Simulation summary

PBEsol predicts that orthorhombic BiCuNa2 in Cmcm has a formation energy of -0.2 eV per atom.
LAK predicts that monoclinic AgInSe2 in P2/m (remark: doubtful: it includes the strain energy of another functional's geometry) has a formation energy of -0.5 eV per atom. As measured, AgInSe2 (I-42d) has a formation enthalpy of -241.8 kJ/mol.
PBEsol predicts that hexagonal Ca3BBiO3 in P6_3/mmc has a formation energy of -2.4 eV per atom.
LDA predicts that Ge3Si5 in R3m has a formation energy of 0.0 eV per atom.
TM gives MnCo7 in Fm-3m a formation energy of 0.0 eV per atom.
PBEsol gives cubic BiRb2IO6 in Fm-3m (remark: doubtful: two programs disagree under PBEsol) a formation energy of -1.2 eV per atom.
SCAN gives RbY2TlSe4 in P-6m2 (remark: doubtful: it includes the strain energy of another functional's geometry) a formation energy of -1.8 eV per atom.
PBEsol gives Y2Cu2GeSn in P-6m2 a formation energy of -0.7 eV per atom.